LAK on r²SCAN geometries predicts that a metal with a share of the trapped electrons at an O vacancy (charge 0) in amorphous GaZnO_x (Ga/Zn = 1/2) (remark: such values missed their lab check; a learned potential made the glass) has an average magnitude of C_Q(⁶⁷Zn) over 4 such Zn sites of 19.9 MHz, a smallest absolute ⁶⁷Zn NQCC (C_Q) of 4 sites with Zn in that position of 9.0 MHz, a 4-site maximum of the magnitude of C_Q = eQV_zz/h for Zn-67 where the atom in question is Zn of 38.6 MHz and a SD (1σ) of abs(C_Q) for ⁶⁷Zn over 4 Zn sites of 13.9 MHz.

r²SCAN+rVV10 predicts that Ru(EtCp)2 adsorbed on amorphous SiO2 with 2.1 OSiMe3 and 2.1 OH per nm² (coverage 0.69 per nm², intact) (remark: one small patch, and a learned potential made the glass) has a Bader net charge on the adsorbed molecule or its fragments of 0.06 e and a vacuum level shift ΔE_vac due to adsorption of -0.25 eV.

rev-vdW-DF2 gives BH/Co(0001) a d(B_ads–Co_surf), shortest of 1.99 Å and a B–H bond length in the adsorbate of 1.20 Å.

DFT (r2SCAN) predicts that AlB2-type TiB2 (structure optimized with r2SCAN) has an average Fermi velocity of 6.47 ×10⁵ m/s.

harmonic transition-state theory on RPBE//rev-vdW-DF2 predicts that the conversion of surface-bound Me-amd and NH3 into surface-bound HMe-amd and NH2 on ruthenium (0001) (HMe-amd: N,N'-dimethylacetamidine, Me-amd: N,N'-dimethylacetamidinate) has a base-10 logarithm of the per-site forward rate constant in s⁻¹ at 200 °C and unit coverages of 1.3, a base-10 logarithm of the per-site forward rate constant in s⁻¹ at 300 °C and unit coverages of 2.9, a base-10 logarithm of the per-site forward rate constant in s⁻¹ at 400 °C and unit coverages of 4.0 and a log10 of the reverse rate constant in s⁻¹ at 300 °C, per site at unit coverages of 8.7.

r²SCAN on r²SCAN+rVV10 geometries gives a C atom (in C4O4W; bonded to O and W; one of 3 alike) of reacted W(CO)6 (split into C4O4W (on Ir and O) and 2 × CO (on Ir)) on Ir(111), with a quarter layer of O in fcc hollows (2×2) (coverage 0.98 per nm²) (remark: other products may be lower) a C Bader charge (ground state) of 0.88 e, a net Bader charge of the core-ionized carbon atom, core-hole charge included of 0.25 e, a change in adsorbate Bader electron population from the ground state to the core-hole state (overestimates electron transfer) of 0.92 and an initial-state ΔBE(C 1s) range across like atoms (max − min) of 0.18 eV.

ωB97X-D3(BJ) predicts that gaseous BF3⁻ (doublet, anion of: boron trifluoride) (remark: the ion is at best metastable) has a ZPE correction of 0.266 eV.

DFT (r2SCAN) gives interstitial Al in Al3Sc (Pm-3m) an Ω_rel (supercell size: 216 sites) of 26.7 Å³ and a shortest defect–Al distance of 2.53 Å.